formula	system	theory	remark	Bader charge of the attacked Si [e]	Bader charge of the leaving C [e]
a-SiCN:H (39 at.% H, Si36N22C28H54)	reaction Si-C + CH3OH → Si-OCH3 + H-C of one molecule with one Si-C bond, for a single bond of 1.9 Å chosen as representative, the attacked Si having 1 N and 3 C nearest neighbours and the leaving C having 1 H and 3 Si at 104°, 110° and 121° to the bond, before the molecule is introduced	r²SCAN+rVV10	the glass is a bond-switching model	2.82	-2.09